InGaZnO4 in the amorphous state, O atom (bonded to 2 In and 1 Ga; 2.70 Å from the defect) at interstitial H (charge +1; as a hydroxyl; nearest metals Zn at 2.3 Å, Zn at 2.4 Å, Zn at 2.5 Å, In at 2.5 Å and In at 2.7 Å)
functional: HSE06 on r2SCAN geometries
remark: such values missed their lab check; a learned potential made the glass
¹⁷O quadrupole coupling constant (C_Q): -4.26 MHz